1. Al3B3P4As2 (Cm), indium dopant on a boron site (In_B) (next to 1 As and 3 P), 1 in 6: LDA (remark: doubtful: it includes the strain energy of another functional's geometry) substitution energy -0.38 eV
2. Mg6LaCu2 (P4/mmm), cadmium dopant on a magnesium site (Cd_Mg) (site 2 of 3), 1 in 24: r2SCAN+SOC (remark: doubtful: it includes the strain energy of another functional's geometry) substitution energy -0.31 eV